Relaxed structures from a DFT study of Co substituting for Al at the coincidence interface of Al3Sc(111) with two sheets of graphene

They can include metastable forms and reference structures, such as a clean host or a free molecule. Learned potentials proposed many of the starting structures, and made any amorphous part.

A periodic cell (Al54C64Sc18), relaxed in r2SCAN+rVV10 with the first 44 atoms held:
136
Lattice="8.6554 4.9972 0 -8.6554 4.9972 0 0 0 22.6063" pbc="T T T"
C -0.731 1.244 16.466
C 2.155 1.244 16.472
C -2.894 2.493 16.453
C -0.009 2.493 16.47
C 1.433 2.492 16.475
C 4.319 2.493 16.47
C -5.058 3.741 16.466
C -2.172 3.741 16.467
C -0.73 3.742 16.472
C 2.155 3.742 16.477
C 3.598 3.743 16.466
C 6.482 3.743 16.467
C -7.221 4.992 16.475
C -4.337 4.991 16.477
C -2.893 4.991 16.479
C -0.01 4.992 16.477
C 1.433 4.992 16.479
C 4.319 4.992 16.453
C 5.761 4.992 16.453
C 8.646 4.992 16.477
C -5.058 6.242 16.475
C -2.172 6.242 16.477
C -0.73 6.241 16.475
C 2.155 6.242 16.467
C 3.598 6.241 16.453
C 6.482 6.241 16.453
C -2.894 7.49 16.472
C -0.008 7.489 16.477
C 1.434 7.49 16.472
C 4.319 7.49 16.453
C -0.73 8.739 16.479
C 2.155 8.739 16.47
Al -2.2 2.061 20.087
Al 0.738 2.064 20.078
Al -6.503 4.604 20.078
Al -0.728 4.604 20.079
Al 5.04 4.607 20.087
Al -5.081 7.057 20.078
Al -2.149 7.057 20.079
Al 0.686 7.061 20.079
Al 3.625 7.058 20.087
Sc -3.615 4.575 20.22
Sc 2.155 4.575 20.22
Sc 7.925 4.575 20.22
Al -0.735 1.254 2.307
Sc 2.15 1.254 2.302
Al -5.062 3.754 2.308
Al -2.18 3.754 2.307
Al 0.708 3.754 2.308
Al 3.59 3.754 2.307
Al 6.478 3.753 2.308
Al -3.62 6.251 2.307
Sc -0.735 6.251 2.302
Al 2.15 6.251 2.307
Sc 5.036 6.251 2.302
Al 0.705 8.752 2.307
Al -2.18 2.091 4.667
Al 0.708 2.09 4.668
Al 3.59 2.091 4.667
Al -6.507 4.59 4.668
Sc -3.622 4.59 4.673
Al -0.737 4.59 4.668
Sc 2.148 4.59 4.673
Al 5.033 4.59 4.668
Sc 7.918 4.59 4.673
Al -2.177 7.087 4.668
Al 0.705 7.088 4.667
Al 3.594 7.087 4.668
Sc -0.739 2.929 7.002
Sc 5.032 2.928 7.002
Sc 2.146 7.926 7.001
Al 0.682 0.416 7.063
Al -3.624 2.957 7.062
Al 2.146 2.957 7.062
Al -5.046 5.415 7.063
Al -2.204 5.413 7.064
Al 0.724 5.414 7.064
Al 3.567 5.414 7.063
Al 6.494 5.415 7.064
Al -0.739 7.954 7.063
Sc 2.144 1.27 9.36
Sc -0.742 6.267 9.361
Sc 5.029 6.267 9.36
Al -0.742 1.239 9.496
Al -5.043 3.782 9.495
Al -2.21 3.782 9.504
Al 0.727 3.781 9.504
Al 3.559 3.782 9.495
Al 6.498 3.782 9.503
Al -3.626 6.238 9.505
Al 2.144 6.238 9.502
Al 0.676 8.78 9.501
C 0.089 0.064 13.13
C -2.074 1.313 13.118
C 0.809 1.313 13.119
C 2.253 1.313 13.112
C -4.239 2.564 13.118
C -1.353 2.563 13.125
C 0.089 2.563 13.127
C 2.975 2.563 13.119
C 4.417 2.563 13.126
C -6.403 3.811 13.13
C -3.517 3.812 13.126
C -2.075 3.812 13.13
C 0.81 3.812 13.133
C 2.253 3.812 13.13
C 5.138 3.811 13.126
C 6.581 3.812 13.132
C -5.68 5.06 13.12
C -4.238 5.061 13.128
C -1.353 5.061 13.139
C 0.089 5.061 13.142
C 2.974 5.061 13.129
C 4.416 5.06 13.118
C 7.302 5.061 13.129
C -3.517 6.31 13.13
C -2.075 6.311 13.139
C 0.81 6.31 13.144
C 2.253 6.31 13.135
C 5.138 6.31 13.109
C -1.353 7.56 13.141
C 0.089 7.56 13.144
C 2.974 7.56 13.128
C 0.81 8.809 13.136
Al 0.732 0.431 22.517
Al -3.618 2.888 22.519
Al 2.152 2.887 22.518
Al -5.081 5.427 22.517
Al -2.153 5.428 22.518
Al 0.689 5.427 22.518
Al 3.617 5.428 22.518
Al 6.46 5.427 22.518
Al -0.733 7.884 22.518
Sc -0.732 2.916 22.58
Sc 5.037 2.916 22.58
Sc 2.152 7.913 22.58
